DFT results

| formula | space group | theory | VB spin splitting [meV] | linear spin-splitting coefficient for holes [eV Å] | spin splitting ΔCB [meV] | conduction-band spin-splitting coefficient α [eV Å] |
|---|---|---|---|---|---|---|
| MgHgSe2 | P2_1/m, No. 11 | r2SCAN + spin-orbit coupling | 0.00 | 0.00 | 0.00 | 0.00 |